Simulation summary

glassy InGaZnO4, In atom (bonded to 5 O; to 6 O without the defect; 2.27 Å from the defect) at an O vacancy (charge 0; the missing O was bonded to 3 In and 1 Ga; nearest metals In at 1.7 Å, In at 2.2 Å, Ga at 2.2 Å, In at 2.3 Å and Ga at 3.5 Å) by DFT (r2SCAN) (remark: such values missed their lab check, which had only other elements; a learned potential made the glass; it may ionize in a larger cell) => ¹¹⁵In nuclear quadrupole coupling constant (C_Q) -154 MHz, ηQ 0.14
In-Ga-Zn oxide (amorphous, 4:1:1 metal atomic ratio), In atom (bonded to 6 O; 2.97 Å from the defect) at interstitial H (charge +1; as a hydroxyl; nearest metals In at 2.7 Å, In at 2.8 Å, In at 2.9 Å, In at 3.0 Å and In at 3.1 Å) by HSE06 on r2SCAN geometries (remark: such values missed their lab check, which had only other elements; a learned potential made the glass; includes a lasting rearrangement of the glass) => ¹¹⁵In nuclear quadrupole coupling constant (C_Q) 358 MHz
amorphous In-Ga oxide (In:Ga = 2:1), In atom (bonded to 5 O and 1 H; to 6 O without the defect; 2.17 Å from the defect) at an O vacancy holding two H (charge 0; as two H on metals; the missing O was bonded to 3 In and 1 Ga; nearest metals Ga at 1.9 Å, In at 2.2 Å, In at 2.3 Å, In at 2.5 Å and In at 3.4 Å) by HSE06 on r2SCAN geometries (remark: such values missed their lab check, which had only other elements; a learned potential made the glass) => ¹¹⁵In nuclear quadrupole coupling constant (C_Q) -234 MHz
amorphous In-Zn-O with In:Zn = 2:1, In atom (bonded to 5 O at 2.05 to 2.23 Å), sample 2, generated by quenching, no defect introduced by HSE06 on r2SCAN geometries (remark: such values missed their lab check, which had only other elements; a learned potential made the glass; the sign means little, as η is near 1) => ¹¹⁵In nuclear quadrupole coupling constant (C_Q) -149 MHz
amorphous In-Ga-Zn oxide (In:Ga:Zn = 10:1:1), In atom (bonded to 6 O at 2.10 to 2.32 Å) (the higher in coupling of 2 such), defect-free, quenched sample 2 by r2SCAN with semicore states (remark: such values missed their lab check, which had only other elements; a learned potential made the glass) => ¹¹⁵In nuclear quadrupole coupling constant (C_Q) 150 MHz
In-Ga-Zn oxide (amorphous, 5:1:6 metal atomic ratio), In atom (bonded to 5 O and 1 H; to 6 O without the defect; 1.89 Å from the defect) at an O vacancy holding two H (charge 0; as two H on metals; the missing O was bonded to 2 In and 1 Ga; nearest metals Ga at 1.8 Å, In at 2.1 Å, Zn at 3.0 Å, In at 3.2 Å and Zn at 3.4 Å) by DFT (r2SCAN) (remark: such values missed their lab check, which had only other elements; a learned potential made the glass; includes a lasting rearrangement of the glass) => ¹¹⁵In nuclear quadrupole coupling constant (C_Q) 142 MHz, ηQ 0.41
amorphous In-Ga-O with In:Ga = 1:1, In atom (bonded to 6 O; 3.39 Å from the defect) at interstitial H (charge +1; as a hydroxyl; nearest metals In at 2.7 Å, In at 2.7 Å, In at 2.7 Å, Ga at 3.0 Å and In at 3.3 Å) by DFT (r2SCAN) (remark: such values missed their lab check, which had only other elements; a learned potential made the glass) => ¹¹⁵In nuclear quadrupole coupling constant (C_Q) 212 MHz, ηQ 0.74
In-Ga-Zn oxide (amorphous, 3:1:2 metal atomic ratio), In atom (bonded to 6 O at 2.13 to 2.32 Å), sample 1, generated by quenching, no defect introduced by r2SCAN with semicore states (remark: such values missed their lab check, which had only other elements; a learned potential made the glass; the sign means little, as η is near 1) => ¹¹⁵In nuclear quadrupole coupling constant (C_Q) 94 MHz